Simulation summary

Experimentally, NiS (R3m) has a density of 5.5 g/cm³ (millerite, specific gravity) and a cohesive energy of 4.12 eV per atom (millerite). We ran r2SCAN on millerite (NiS) and found that its calculated density is 5.43 g/cm^3, its energy relative to competing phases is 32 meV atom⁻¹, its cohesive energy is 4.26 eV per atom and its Fermi-level density of states is 0.38 per eV per atom.
We ran r²SCAN, from the Fermi surface on TaV3Ru6 in P2_1/m and found that its direction-averaged plasma frequency is 2.62 eV.
When TiGeAs in P4/nmm is calculated with r2SCAN, the E_f is -0.58 eV per atom.
We ran r²SCAN+rVV10 on CoGa3 in P42/mnm and found that its calculated density is 7.36 g/cm^3, its energy relative to competing phases is -30 meV atom⁻¹, its cohesive energy is 3.72 eV per atom and its Fermi-level density of states is 0.20 per eV per atom.